Task: estimate the GGA-PBE result for 10H-zinc sulfide.
Answer: cell length a 3.848 Å, cell parameter along the c axis 31.45 Å, volumetric mass density 4.011 g cm⁻³, avg. NN distance rNN 2.357 Å, shortest Zn–X distance (X in the first shell) 2.357 Å and maximum first-shell Zn–neighbour separation r_max 2.361 Å
As measured, it has a = 3.824, c = 31.2 Å (wurtzite 10H). As measured, ZnS (wurtzite 2H, P63mc) has a density of 4.09 g/cm³ (X-ray density).

Task: estimate the GGA-PBE result for the platinum palladium nickel silicide PtPd2Ni3Si3 [Amm2] (+0.8% biaxial strain in the (010) plane).
Answer: cell length a 3.536 Å, lattice parameter b 10.53 Å, cell parameter along the c axis 6.238 Å, volumetric mass density 9.557 g cm⁻³, avg. NN distance rNN 2.371 Å and shortest Si–X distance (X in the first shell) 2.323 Å

Q: What does GW (G₀W₀@PBE) give for GaAl2PAs2 [P3m1] (+0.75% uniaxial strain along [0001])?
A: The calculated VBM–CBM gap is 1.76 eV.

Q: What does PW91 give for the tantalum vanadium oxide TaVO5 [Pmc21]?
A: The enthalpy of formation is -2.61 eV/atom.

Task: estimate the HSE06@PBE result for ordered Mg0.25Cd0.25Zn0.5S [P3m1].
Answer: calculated smallest direct gap 2.774 eV

Task: estimate the SCAN result for wolframite nickel tungstate (spins alternating (001) planes).
Answer: net spin moment 0.00 μB per atom

Q: What does GGA-PBE give for Ti2HfCN2 [P3m1]?
A: The cell length a is 3.109 Å, the cell parameter along the c axis is 15.13 Å, the volumetric mass density is 8.238 g cm⁻³ and the avg. NN distance rNN is 2.175 Å.

Task: estimate the GGA-PBEsol result for silver(III) oxide [Fdd2] (-0.5% uniaxial strain along [001]) (remark: doubtful: the result may have an error that comes from the set-up or the analysis).
Answer: conduction-band effective mass 0.88 mₑ

Q: What does GGA-PBE give for ZrNbN2 [P4/mmm] (-0.5% biaxial strain in the (001) plane)?
A: The mean atomic volume is 11.4 Å³/atom.

Q: What does PBE+D3(BJ) give for ordered W0.5Mo0.5S2 [P-6m2]?
A: The lowest q = 0 optical phonon frequency ν_opt (minus sign if imaginary) is 32.83 1/cm, the average electronic part of the relative permittivity is 12.18 and the static refractive index n(0) averaged over directions is 3.489.

Task: estimate the MACE-MPA-0 (machine-learned potential) result for LiAu2N [P4/mmm] (remark: without LO-TO splitting).
Answer: highest Γ-point phonon frequency 564 1/cm

Q: What does GGA-PBE give for ZrCrNbN3 [Imm2] (at 16 GPa)?
A: The calculated VBM–CBM gap is 0.00 eV.

Task: estimate the RPBE result for Ga3P2Sb [P3m1] (on the lattice of Ga3As2Sb).
Answer: electronic density of states near the Fermi level (within about 0.2 eV) 0.046 states/eV per atom

Task: estimate the WC result for the titanium chromium aluminum carbide TiCrAlC [P-3m1] (+2% biaxial strain in the (0001) plane).
Answer: mean atomic volume 12.6 Å³/atom

Q: What does MACE-MPA-0 (machine-learned potential) give for ordered Sc0.125Ga0.125Al0.75N [C2/m]?
A: The enthalpy of formation is -1.13 eV/atom.

Task: estimate the PBE+D3(BJ) result for Ga2Se2Te [R3m].
Answer: cell length a 3.755 Å, cell parameter along the c axis 28.29 Å, volumetric mass density 6.128 g cm⁻³ and avg. NN distance rNN 2.629 Å